Calculated properties

Task: estimate the PBEsol ΔSCF on r2SCAN+rVV10 geometries result for a surface Mo atom (bonded to O, H and 10 Mo, and to O of the adsorbate; 1.2 Å below the adsorbate-free surface's top heavy atom) beside the adsorbed product of the step H2O → OH* + H* (H2O dissociates at a bond to H) on (110) surface of molybdenum with a 2×1 superstructure of oxygen in threefold hollows at half-monolayer coverage (coverage = 0.89/nm2) (remark: the product may have lower forms).
Answer: EB(Mo 3d5/2) (EF = 0, calibrated to one experimental line) 228.24 eV and ΔBE(Mo 3d5/2) vs. the substrate peak 0.35 eV